Formula & Symmetry & Functional & Result \\
\hline
monoclinic Cs$_3$BAs$_2$ & #15 & r2SCAN+rVV10 & electron mass (at 13° from [10−1]) 0.44 m_e; electron mass (at 13° from [101]) 0.64 m_e; electron mass (along b) 1.2 m_e \\
orthorhombic MgSrH$_4$ & #36 & r2SCAN meta-GGA & electron mass (along a) 0.73 m_e; electron mass (along b) 0.91 m_e; electron mass (along c) 1.4 m_e \\